ordered GeI1.25Br0.75 (space group Cm) by HSE06 (remark: doubtful: it includes the strain energy of another functional's geometry) → mixing enthalpy with respect to P-3m1 GeI2 and P-3m1 GeBr2 2.884 meV per atom
ordered GeI0.5Br1.5 (space group P-3m1) by SCAN0 (remark: doubtful: it includes the strain energy of another functional's geometry) → mixing enthalpy with respect to P-3m1 GeI2 and P-3m1 GeBr2 4.111 meV per atom